DFT results

| formula | symmetry | case | method | remark | result |
|---|---|---|---|---|---|
| gas-phase dissociation WO2(OH)(OtBu) → WO(OH)(OtBu) + O | - | - | r²SCAN-D4//ωB97X-D3(BJ) | not checked against measurements | bond strength (BDE, 0 K) 7.34 eV |
| isolated system of one neutral magnesium atom and one neutral iron atom | - | lowest electronic state found, head-on collision, by centre-of-mass energy | scalar-relativistic MP2 | not checked against measurements | classical turning point at 3000 eV 0.2807 angstrom |
| polar orthorhombic (Pca21) Hf0.5Zr0.5O2 with Ti on 6.25% of the cation sites | - | (111) film at -3% biaxial strain, one quasi-random Hf15Zr15Ti2O64 cell | r²SCAN+rVV10 | - | theoretical density 8.370 g cm⁻³; effective polar-mode frequency 322 1/cm |
| the gas-phase reaction [BH2(NH2)]2 → 2 BH2(NH2) | - | - | ωB97M-V//PBE0-D3(BJ) | not checked against measurements | ΔH_298K of dissociation 65.0 kJ mol⁻¹; ΔrG (298 K, 1 bar) 11 kJ mol⁻¹; ΔrG (500 K, 1 bar) -27 kJ mol⁻¹; ΔrG (700 K, 1 bar) -65 kJ mol⁻¹ |
| W_Ni in NiSi(010) (Ni/Si-terminated, site depth 0.1 Å) | - | axes b < a < c | BEEF-vdW on rescaled rev-vdW-DF2 geometries | the same calculation in rev-vdW-DF2 missed its lab check on pure metals | W-on-Ni substitutional formation energy E_form with chemical potentials from the elemental solids (Ni ferromagnetic) 2.07 eV; energy change on moving the impurity to this site from an equivalent site 5.0 Å below the surface -0.01 eV |
| O interstitial in low-density amorphous InGaZnO4 (5.24 g/cm³) | - | at a site where it rests at charge 0 as a peroxide ion, with O bonded to Ga at 1.99 Å, In at 2.21 Å, and O bonded to Zn at 2.07 Å, In at 2.25 Å, Zn at 2.29 Å | HSE06 | a learned potential made the glass; not checked against measurements, and a related check on crystals missed; a single hole may be bound too weakly; one site in one model; a lower form of another sort isn't counted | (-/0) level's depth below the conduction band minimum 0.33 eV; (-/0) level relative to the valence band maximum 2.16 eV |
| Al adatom on Al/Au-terminated fluorite AuAl2(110) | - | ideal cut | r²SCAN + transition-state theory with r²SCAN vibrations | this method missed its lab check on pure metals' adatoms; this ideal face wouldn't be stable in equilibrium | log10 of the surface-defect hopping diffusivity in cm²/s at 300 °C, parallel to [-110] -7.0 |
| aqueous cleavage of the B-N bond of B(OH)2-NHB(NH2)2 (a cluster model of boron nitride) by water | - | 3 further explicit waters, in pure water, associative path | PBE0-D3(BJ)/SMD//B3LYP-D4 | this method missed its lab check | overall free-energy barrier ΔG‡ (25 °C, largest climb from the reactants or any earlier minimum) 77.6 kJ mol⁻¹; log₁₀(k_TST/s⁻¹) per bond (pure H₂O, 25 °C) -0.8 |
| reaction Ti(CH3C(CH3)O)* → Ti* + CH3C(CH3)O* on Si-terminated C54-TiSi2(111) | - | - | RPBE//rev-vdW-DF2 | this method puts whole depositions too far uphill | ΔE of reaction with adsorbates at infinite separation 1.10 eV |
| monoclinic HfO2 | P21/c, #14 | lutetium dopant on a hafnium site, net spin 2 μB at charge +1 and 1 μB at charge 0 | HISS | the same atoms are lower as another defect; the host itself traps this carrier about as well; this method missed its lab check | (0/+) level relative to the valence band maximum 0.78 eV; (0/+) level's depth below the conduction band minimum 5.80 eV |
| the reaction Al(CH3)(Cp)* → Al(Cp)* + CH3* on Al-terminated Al3Ti(110) | - | - | r²SCAN+rVV10//rev-vdW-DF2 | the same calculation in rev-vdW-DF2 missed its lab check | intrinsic activation energy of the surface step, from the adsorbed reactant 0.12 eV |
| am-Al2O3 with a surface OH concentration of 7.2 per nm² | - | Cl atom (bonded to Ta) of intact adsorbed TaCl5, coverage 0.90 per nm² | HSE06 ΔSCF on r²SCAN+rVV10 geometries | not checked against measurements; one small patch, and a learned potential made the glass; the surface is metastable, as it has a lower form; a bond of the surface opens | Cl 2p3/2 XPS peak shift on the binding-energy scale (zero at Cl bonded to Ta in gas-phase TaCl5, with its heavy neighbor 2.27 Å away) -3.53 eV |
| α-quartz SiO2(10-10) with 7.6 vicinal silanols per nm² | - | etch step (*O)3Si(OH) + HCl(g) → (*O)3SiCl + H2O(g) (HCl replacing OH), 1.31 nm² cell | rev-vdW-DF2//r²SCAN+rVV10 | r2SCAN+rVV10 missed its lab check on barriers | ΔE‡ relative to the adsorbed reactants 1.34 eV; energy of the transition state with respect to the infinitely separated reactants 0.96 eV; reverse activation barrier with respect to the adsorbed final state 0.98 eV |
| bixbyite In2O3 | Ia-3 | H on O's site, with the pure elements as reservoirs | rev-vdW-DF2 with HSE06 band edges | not checked against measurements | defect formation energy at mid-gap 2.13 eV; q minimizing the formation energy E_f(q) at EF = Eg/2 above the VBM 1 e |
| Al(CH3)3 adsorbed on the W (110) facet | - | - | r²SCAN+rVV10//rev-vdW-DF2 | the same calculation in rev-vdW-DF2 missed its lab check on binding energies; some starts fell apart, so it may be short-lived | harmonic Gibbs free energy of adsorption at 10 Pa and 200 °C -0.85 eV; harmonic Gibbs free energy of adsorption at 10 Pa and 300 °C -0.54 eV; harmonic Gibbs free energy of adsorption at 10 Pa and 400 °C -0.24 eV |
| the reaction C2H5* + O* → CH3CH* + OH* on Mo(110) | - | - | r²SCAN+rVV10//rev-vdW-DF2 | the same calculation in rev-vdW-DF2 missed its lab check | activation barrier from reactants adsorbed at infinite separation 1.41 eV |
| glassy Ga2O3 | - | O atom (bonded to 4 Ga; 3.70 Å from the defect) at interstitial H (charge +1; as a hydroxyl; nearest metals Ga at 2.4 Å, Ga at 2.6 Å, Ga at 2.6 Å, Ga at 3.1 Å and Ga at 3.4 Å) | HSE06 on r²SCAN geometries | such values missed their lab check; a learned potential made the glass; includes a lasting rearrangement of the glass | nuclear quadrupole coupling constant C_Q of ¹⁷O -0.74 MHz |
| tetragonal P42/nmc HfO2 co-doped with Ta on 3.12% of cation sites and N on 1.56% of anion sites | - | stress-free, one quasi-random Hf31TaO63N cell | r²SCAN+rVV10 | the tetragonal cell is distorted, and is tetragonal only on average | effective coordination number of nitrogen 3.2; average first-shell bond length of N 2.066 angstrom |
| PH2_ads → PH_ads + H_ads step on the Ru/Si-terminated surface of CsCl-type RuSi(110) | - | - | optB88-vdW//rev-vdW-DF2 | the same calculation in rev-vdW-DF2 missed its lab check | intrinsic activation energy of the surface step, from the adsorbed reactant 0.79 eV |
| the reaction CH3OH* → CH2OH* + H* on N/Ti-terminated TiN(100) | - | - | RPBE//rev-vdW-DF2 | - | intrinsic activation energy of the surface step, from the adsorbed reactant 1.73 eV; TS energy vs. gas-phase reactant 1.59 eV |
| SiF3 on Si-terminated NbSi2(10-12) | - | - | rev-vdW-DF2 | this method missed its lab check | ΔE_form with HF, SiH4 and H2 gases as the energy reference -4.42 eV |
| Langmuir–Hinshelwood reaction of Ir(acac)2 with atomic oxygen to give Ir(CH3C(O)CC(CH3)O)(acac)* and OH* on the Ir(211) facet | - | acac: acetylacetonate | harmonic transition-state theory on r²SCAN+rVV10//rev-vdW-DF2 | the same calculation in rev-vdW-DF2 missed its lab check on barriers; the barrier may be too low, as DFT didn't follow the whole path; the barrier may be far too high, as the path may not begin at the reactant's lowest pose | log10 of the forward rate constant in site⁻¹ s⁻¹ at 200 °C and unit coverages -13.8; log10 of the forward rate constant in site⁻¹ s⁻¹ at 300 °C and unit coverages -9.1; log10 of the forward rate constant in site⁻¹ s⁻¹ at 400 °C and unit coverages -5.9; common logarithm of the rate constant of the back reaction in s⁻¹ per site, at 300 °C and unit coverages -13.0 |
| monoclinic Al7BN8 | Cm, #8 | tin dopant on a boron site, an ordered alloy | r²SCAN with HSE06 band edges | this method missed its lab check on levels | ZPL position for hole capture by a center of charge -1 3.68 eV; reorganization energy for hole capture by the q = -1 defect 1.58 eV; mean phonon energy Eph for capture of a hole by the -1 charge state 47 meV; lower limit of the Huang-Rhys parameter for hole capture at q = -1 34.0; classical hole capture barrier from the configuration coordinate diagram (initial charge -1) 0.69 eV; full width at half maximum of the emission band at 300 K for hole capture at charge -1 0.76 eV |
| clean (111) facet of Cu | - | methoxo(methyl)bis(methylcyclopentadienyl)hafnium adsorbed on a full inhibitor layer of acetylacetone (enol) (bound by Hacac → C5H7O2* + ½ H2; 2.7 per nm²), 1.48 nm² cell, gas at 10 Pa | transition-state theory on r²SCAN+rVV10 | not checked against measurements; the inhibitors move aside, over an unknown barrier; with estimated vibrations | log10(θ) at adsorption-desorption equilibrium for the intact molecule, 250 °C, reactions ignored -9.2 |